DFT (r2SCAN) gives an H atom (neighbours Ga at 1.57 Å (which has 3 O); nearest O at 2.76 and 2.80 Å) at an O vacancy holding one H (charge +1; as H on metal; the missing O was bonded to 2 Ga and 1 Zn; nearest metals Ga at 1.9 Å, Zn at 2.7 Å, Ga at 3.1 Å, Zn at 3.2 Å and Ga at 3.3 Å) in underdense amorphous InGaZnO4 of density 5.24 g/cm³ (remark: such values missed their lab check, which had only other elements; a learned potential made the glass) a quadrupole coupling C_Q of ²H of 0.074 MHz and a field-gradient asymmetry η of 0.03.